First-principles data

HSE06 hybrid DFT predicts that V_O + H near the interface of a-Hf0.5Zr0.5O2 on a-SiO2 (a-Hf0.5Zr0.5O2 side of interface 1, d = 0.3 Å) (remark: one site in one model; includes a wider rearrangement of the stack; its depth differs with its charge; this method missed its lab check) has a +1/-1 CTL referenced to the VBM of amorphous Hf0.5Zr0.5O2 of 3.96 eV.